When molybdenum monoboride in Pnma, #62 is calculated with r2SCAN, the reflectance at 58.4 nm by TDDFT is 38.3 %, the reflectance at 30.4 nm by TDDFT is 1.84 %, the depth of absorption at 58.4 nm by TDDFT is 6.0 nm and the depth of absorption at 30.4 nm by TDDFT is 9.0 nm.
We ran LDA on ZrBeB$_4$ in Cmmm, #65 and found that its reflectance at 58.4 nm by TDDFT is 29.2 %, its reflectance at 30.4 nm by TDDFT is 3.01 %, its depth of absorption at 58.4 nm by TDDFT is 10.1 nm and its depth of absorption at 30.4 nm by TDDFT is 12.2 nm.
We ran LDA on MgH$_3$SCl$_3$ in Pm, #6 and found that its reflectance at 58.4 nm by TDDFT is 9.3 %, its reflectance at 30.4 nm by TDDFT is 0.28 %, its depth of absorption at 58.4 nm by TDDFT is 12.9 nm, its depth of absorption at 30.4 nm by TDDFT is 302.4 nm and its depth of absorption at 30.4 nm over that at 58.4 nm is 23.5.
When W$_2$Re$_5$SiB$_2$ in P4/mbm, #127 is calculated with r2SCAN, the reflectance at 58.4 nm by TDDFT is 43.9 %, the reflectance at 30.4 nm by TDDFT is 0.31 %, the depth of absorption at 58.4 nm by TDDFT is 4.9 nm and the depth of absorption at 30.4 nm by TDDFT is 28.1 nm.
We ran LDA on Mo2B in Cmcm and found that its reflectance at 58.4 nm by TDDFT is 39.9 %, its reflectance at 30.4 nm by TDDFT is 3.62 %, its depth of absorption at 58.4 nm by TDDFT is 5.7 nm and its depth of absorption at 30.4 nm by TDDFT is 6.4 nm.
We ran r2SCAN on YReB$_4$ in Pbam, #55 and found that its reflectance at 58.4 nm by TDDFT is 19.5 %, its reflectance at 30.4 nm by TDDFT is 1.79 %, its depth of absorption at 58.4 nm by TDDFT is 9.5 nm and its depth of absorption at 30.4 nm by TDDFT is 25.9 nm.